First-principles data

## TaVN2 (space group Pmn21)
GGA-PBEsol results
remark: without LO-TO splitting
top zone-centre optical mode: 651 1/cm

## monoclinic Be2ZnCdS4 (space group Pm, No. 6), using the Be2ZnCdSe4 cell parameters
GGA-PBEsol results
remark: without LO-TO splitting
top zone-centre optical mode: 480 1/cm

## trigonal Ga2AlAsSb2 (space group P3m1, No. 156), +2.25% strain applied along the [0001] axis
PET-OMat-S (machine-learned potential) results
remark: without LO-TO splitting
top zone-centre optical mode: 308 1/cm

## cubic Y3GaO (space group Pm-3m, No. 221)
GGA-PBEsol results
remark: without LO-TO splitting
top zone-centre optical mode: 448 1/cm

## trigonal AlB5N6 (space group P3m1, No. 156)
r²SCAN results
remark: without LO-TO splitting
top zone-centre optical mode: 1267 1/cm

## B20 RuGe (space group P2_13, No. 198), [001] axis strained by -3%, remaining dimensions unchanged
r²SCAN results
remark: without LO-TO splitting
top zone-centre optical mode: 313 1/cm

## Hf2Sn (space group I4/mmm), on the lattice of Ti2Sn
HSE results
remark: without LO-TO splitting
top zone-centre optical mode: 206 1/cm

## monoclinic Na2LaBiSe4 (space group P2/m, No. 10)
GGA-PBEsol results
remark: without LO-TO splitting
top zone-centre optical mode: 177 1/cm

## rhombohedral Cd2Hg2ZnSe5 (space group R3m, No. 160), biaxially strained by +2.4% in the (10-10) plane
Stillinger-Weber (force field) results
remark: without LO-TO splitting
top zone-centre optical mode: 301 1/cm

## rhombohedral Ra2AsI (space group R-3m, No. 166), [11-20] axis strained by -3%, remaining dimensions unchanged
r²SCAN results
remark: without LO-TO splitting
top zone-centre optical mode: 136 1/cm

## CaCuAgIn (space group F-43m)
PET-OMAD-S (machine-learned potential) results
remark: without LO-TO splitting
top zone-centre optical mode: 215 1/cm

## Mg2Sc2MoWO8 (space group C2/m), at 15 GPa
HSE results
remark: not the ground state; without LO-TO splitting
top zone-centre optical mode: 735 1/cm